First-principles data

1. an O vacancy in amorphous In-Ga-Zn oxide (In:Ga:Zn = 1:3:2), mean over sites: HISS (remark: a learned potential made the glass; leaves out levels buried in the valence band, so may be too shallow) filled Kohn-Sham defect level relative to the conduction band minimum (charge 0) -2.46 eV
2. SiF$_{2}$-Si + OH⁻ reaction in water (Si–Si cleavage, (100)-like edge of the H-capped Si10 cage), associative attack at 1 molar etchant, with 3 more water molecules included explicitly: PBE0-D3(BJ)/SMD//B3LYP-D4 (remark: this method missed its lab check; no saddle was found, so a constrained structure stands in for it) Gibbs energy of the first transition state relative to the separated reactants (Si-O forms and H transfer, 25 °C) 45.7 kJ/mol, Gibbs energy of the second transition state relative to the separated reactants (Si-Si breaks, 25 °C) -25.9 kJ/mol
3. hydrogen-passivated silicon (110) surface outside the reaction site, reaction GeH3* + H* → GeH2* + H2(g) (elimination from an adsorbed fragment; the group's H leaves with the other site's H) at two bonded surface atoms (Ge-GeH3 and Ge-H), 1.25 nm² supercell: HSE06-D3(BJ)//r2SCAN+rVV10 with a ωB97M-V cluster correction (remark: not checked against measurements; may be too high, as the path was followed without spin) activation barrier 2.28 eV
4. amorphous In-Ga-Zn-O (In:Ga:Zn = 4:2:3), O atom (bonded to 2 In, 1 Ga and 1 Zn; 3.41 Å from the defect) at interstitial H (charge -1; as a hydroxyl; nearest metals Zn at 2.5 Å, In at 2.7 Å, In at 2.7 Å, In at 2.9 Å and Ga at 3.1 Å): LAK on r2SCAN geometries (remark: such values missed their lab check; a learned potential made the glass; it may ionize in a larger cell; metals trap two of the electrons, and in HSE06 such forms are almost never as stable as charge +1) quadrupole coupling C_Q of ¹⁷O -2.70 MHz
5. dissociation of adsorbed CH$_{2}$C(CH)O into CH$_{2}$CCH* and O* on Si-terminated NiSi$_{2}$(111): RPBE//rev-vdW-DF2 activation barrier from the adsorbed reactant 1.10 eV
6. CoSi (cobalt monosilicide) [P2$_{1}$3, no. 198], unsupported nanowire of diameter 1.21 nm with its axis along [100], made, longitudinal transport at 300 K, one 48-atom Co$_{24}$Si$_{24}$ unit per period: r2SCAN (remark: not checked against measurements; magnetic here, unlike the bulk, perhaps spuriously; functionals differ widely on its moments; the k-mesh may miscount a channel) ballistic conductance 1.66 G₀, ballistic conductance per cross-sectional area 0.112 ×10¹⁵ S/m², ratio to the bulk's ballistic conductance per area 1.70, ratio to the bulk's conductivity (at the same constant relaxation time) 0.856, share of the ballistic conductance in the majority spin channel 41 %
7. gaseous SnH2(NCMe), name: (acetonitrile)dihydridotin: ωB97M-V without VV10//ωB97X-D3(BJ) (remark: not checked against measurements) mean static electronic polarizability 12.7 Å³
8. the transition state of the gas-phase abstraction Al(CH3CH(CH3)O)(CH3)2 + CH3 → Al(CH3CH(CH2)O)(CH3)2 + CH4, doublet path: ωB97X-D3(BJ) magnitude of the imaginary frequency 1822 cm-1, total Hirshfeld charge on the first reactant's atoms -0.02 e, net spin population on the first reactant's atoms 0.52
9. gaseous TeHCl⁻, doublet, anion of: chlorohydridotellurium: ωB97X-D3(BJ) Hirshfeld charge on the Te atom -0.35 e, Hirshfeld charge on the H atom -0.03 e, Hirshfeld charge on the Cl atom -0.61 e, Hirshfeld spin population on the Te atom 0.73, Hirshfeld spin population on the H atom 0.01, Hirshfeld spin population on the Cl atom 0.26
10. cyclo[CH2CH2CH2CHCH] adsorbed on N-terminated ε-TaN(10-11): detailed balance with unit sticking on rev-vdW-DF2 (remark: this method missed its lab check on binding energies) log10 of the desorption rate constant in s⁻¹ (200 °C) -3.2, log10 of the desorption rate constant in s⁻¹ (300 °C) 0.5, log10 of the desorption rate constant in s⁻¹ (400 °C) 3.1
11. Rh (rhodium) [Fm$\bar{3}$m, no. 225], randomly located oxygen interstitial defects (O_i), defect-to-lattice-site ratio 12.0:100: PBEsol shortest distance from O to the nearest O 2.50 Å, shortest distance from O to the nearest Rh 1.88 Å, shortest distance from Rh to the nearest Rh 2.41 Å
12. unimolecular decomposition of GaCl$_{3}$(AsH$_{3}$)(g) to GaCl$_{2}$(AsH$_{3}$)(g) and Cl(g): PBE0-D3(BJ)//ωB97X-D3(BJ) (remark: not checked against measurements) bond dissociation energy at 0 K 4.24 eV
13. subsurface H interstitial in NiAl(110) (Al/Ni termination), least strongly bound atom of the H adlayer (10.0 nm⁻², 7 per cell), lowest-energy site at a depth of 2.15 to 4.3 Å, other adatoms remaining on the surface: rev-vdW-DF2 (remark: this method missed its lab check on pure metals) energy relative to H on the surface 0.62 eV
14. gas-phase dissociation AlH2(NHtBu)⁺ → AlH2⁺ + NHtBu: ωB97M-V//ωB97X-D3(BJ) (remark: not checked against measurements) dissociation energy at 0 K 3.07 eV
15. BaMg$_{4}$Si$_{3}$ [P4/mmm, no. 123], after r2SCAN structural relaxation: HSE06 + Boltzmann transport with a constant mean free path (remark: the same calculation in r2SCAN missed its lab check; its Fermi surface is small, so slight doping could change this greatly) ordinary weak-field Hall coefficient at 295 K (negative if electron-like) (field along a) 192 ×10⁻¹⁰ m³/C, ordinary weak-field Hall coefficient at 295 K (negative if electron-like) (field along c) -68.2 ×10⁻¹⁰ m³/C, ordinary weak-field Hall coefficient at 295 K (negative if electron-like) (averaged over directions) 105 ×10⁻¹⁰ m³/C
16. amorphous SiO2 with 4.1 F per nm²: r2SCAN+rVV10 (remark: one small patch, and a learned potential made the glass; the surface is metastable, as it has a lower form; a thin slab's edges, which may be those of its other face) conduction band minimum relative to the vacuum level -2.35 eV
17. wurtzite AlN doped with 8.33% Yb on the cation sites, 0 GPa, Al$_{44}$Yb$_{4}$N$_{48}$ quasirandom supercell, single configuration, one polar domain: LDA (remark: not checked against measurements) elastic constant C11 356 GPa, elastic constant C12 146 GPa, elastic constant C13 123 GPa, elastic constant C33 315 GPa, elastic constant C44 106 GPa
18. zircon-type hafnium silicate, Al$_{Hf}$: HSE06 distance from the Al atom to its nearest neighbour, O (charge +1) 1.86 Å, displacement of the Al atom from the lattice site (charge +1) 0.46 Å, distance from the Al atom to its nearest neighbour, O (charge -1) 1.96 Å, displacement of the Al atom from the lattice site (charge -1) 0.28 Å
19. bare Cu(111), tetrakis(dimethylamido)hafnium adsorbed on a full inhibitor layer of 2,2,6,6-tetramethyl-3,5-heptanedione (enol) (bound by Hthd → C11H19O2* + ½ H2; 1.3 per nm²), less one molecule per cell,, 1.48 nm² cell: rev-vdW-DF2//r2SCAN+rVV10 (remark: not checked against measurements) molecular adsorption energy (negative if bound) -1.44 eV
20. c-boron nitride, Ti$_{B}$: DD-RSH-CAM (remark: this method missed its lab check on levels) emission width at 300 K (hole capture at charge 0) 0.63 eV
21. amorphous In-Ga-Zn-O (In:Ga:Zn = 1:1:2), O atom (neighbours Ga at 1.80 Å (which has 4 O), Zn at 1.87 Å (4 O), In at 2.14 Å (6 O)), quenched, defect-free, sample ID 4, 1 eV broadening applied, energy calibrant: measured ZnO peak: r2SCAN with half a core hole (remark: not checked against measurements; a learned potential made the glass) peak cross-section of the O K-edge absorption (1st of 3 peaks) 1.09 Mb, peak cross-section of the O K-edge absorption (2nd of 3 peaks) 1.02 Mb, peak cross-section of the O K-edge absorption (3rd of 3 peaks) 0.43 Mb
22. one Re atom on free-standing monolayer h-BN with a single B vacancy whose 3 rim atoms are replaced by O: RPBE on r2SCAN+rVV10 geometries (remark: the same calculation in r2SCAN+rVV10 missed its lab check; the top is a crossing of two electronic states) energy relative to an adatom on the pristine sheet (at the transition state for passing through) 1.97 eV
23. low-density a-InGaZnO$_{4}$ (5.53 g/cm³) with interstitial H, charge +1, hydroxyl configuration, O coordinated to Ga at 1.88 Å and In at 2.18 Å, second-nearest O to H at 1.78 Å: r2SCAN (remark: a learned potential made the glass; this method's wavenumbers just missed their lab check) harmonic O-H stretch wavenumber 3296 cm-1, O-H bond length 0.988 Å, Bader charge of H 0.63 e
24. Mo$_{3}$Si (trimolybdenum silicide) [Pm$\bar{3}$n, no. 223], O$_{i}$, O incorporated from H$_{2}$O with loss of H$_{2}$, at its preferred site coordinated to 1 Si and 3 Mo: r2SCAN (remark: not checked against measurements) solution energy (without zero-point energy) 3.07 eV, solution energy (with zero-point energy) 2.88 eV